First-principles data

formula  system  functional  remark  C_Q(²H) [MHz]  EFG asymmetry parameter η
a-In-Ga-O (cation ratio In:Ga = 1:2)  H atom (of a hydroxyl; nearest O at 0.974 and 2.04 Å; its O has Ga at 1.85 Å (which has 4 O), In at 2.15 Å (6 O)) at interstitial H (charge +1; as a hydroxyl; nearest metals Ga at 2.4 Å, In at 2.6 Å, In at 2.7 Å, In at 3.0 Å and Ga at 3.1 Å)  LAK on r²SCAN geometries  such values missed their lab check, which had only other elements; a learned potential made the glass  0.263  0.10